## elementary step cyclo[C(CHCH$_{3}$)CHCHCHCHCH]* + O* -> cyclo[C(CHCH$_{2}$)CHCHCHCHCH]* + OH* on the Mo(321) surface
optB88-vdW//rev-vdW-DF2 results
remark: not checked against measurements
Δ$_{r}$E for separately adsorbed species: 0.35 eV

## gas-phase reaction Zn(iBu)2 → Zn(iBu) + iBu
CCSD(T)//PBE0-D3(BJ) results
remark: the same calculation in ωB97M-V missed its lab check
bond strength as the dissociation enthalpy at T = 298 K: 305.3 kJ/mol

## β-Si$_{3}$N$_{4}$(0001) functionalized with NH$_{2}$ at 6.0/nm² and NH at 6.0/nm², band of the rock of NH2 bonded to Hf and Si (one mode per cell) at the reacting site after the step N-HfCl3* + NH3 → N-HfCl2(NH2)* + HCl (earlier: HfCl4 binds at N-H and loses Cl as HCl), cell area 1.5 nm²
DFT-PBEsol results
remark: not checked against measurements; the product may have lower forms; less sure, as it couples to atoms that were held; rough, from few k-points
integrated IR absorption intensity per cell, summed over both in-plane polarisations: 210 km/mol

## C-type yttrium sesquioxide, $\mathrm{v_{O}}$, spin-polarized, total moment 0 μB at charge state 0 and 1 μB at charge state -1
HISS results
remark: the host also self-traps holes; such values missed their lab check
PL band width W(0 K) for hole capture by the -1 state: 0.48 eV

## H atom transfer from adsorbed CH$_{3}$CHCH to the Si-terminated NiSi$_{2}$(111) surface, leaving CH$_{3}$CCH*
harmonic transition-state theory on optB88-vdW//rev-vdW-DF2 results
remark: the same calculation in rev-vdW-DF2 missed its lab check on barriers
log₁₀ of the forward rate constant k$_{f}$ (s⁻¹) at 200 °C: -1.4
log₁₀ of the forward rate constant k$_{f}$ (s⁻¹) at 300 °C: 0.9
log₁₀ of the forward rate constant k$_{f}$ (s⁻¹) at 400 °C: 2.5
log10 of the reverse rate coefficient in s⁻¹ per surface site at 300 °C, for unit coverages of the reacting species: 5.1

## SiOCN (amorphous, 11 at% H, model formula Si$_{40}$O$_{40}$N$_{18}$C$_{10}$H$_{14}$), one CO2 molecule, at rest in the deepest energy well of a single cell, centered 2.93 Å from the closest atom of the undisturbed matrix, with a closest contact of 2.40 Å between O and H
r2SCAN+rVV10 results
remark: the glass is a bond-switching model; for the intact gas, which may also react with the glass
sum of the net Bader charges of the molecule's atoms: -0.02 e
max. bond length (molecule): 1.171 Å
largest atomic displacement u$_{max}$ (glass atoms only): 0.07 Å
host strain energy: 0.01 eV

## Ge on Ga's site with added H near the interface of amorphous HfO2 on amorphous InGa3Zn2O8, 3.3 Å into the amorphous InGa3Zn2O8 from interface 1
HISS results
remark: one site in one model; includes a wider rearrangement of the stack; not checked against measurements
dissociation energy for release of a free H atom, E$_{F}$ = E$_{VBM}$ of a-InGa$_{3}$Zn$_{2}$O$_{8}$: 6.24 eV
detachment energy of hydrogen as a free atom when the Fermi level lies at midgap of amorphous InGa$_{3}$Zn$_{2}$O$_{8}$: 4.33 eV
binding energy of H relative to a free H atom (positive if bound), Fermi level at the CBM of amorphous InGa$_{3}$Zn$_{2}$O$_{8}$: 2.43 eV

## TiAlN$_{2}$ (space group I4$_{1}$/amd, tetragonal), migration of the Ag interstitial, chemically ordered alloy
PBEsol on r2SCAN geometries results
remark: not checked against measurements
activation energy for migration in three dimensions: 1.31 eV
dissolution energy of Ag at the rate-limiting saddle point (reference: bulk silver): 12.87 eV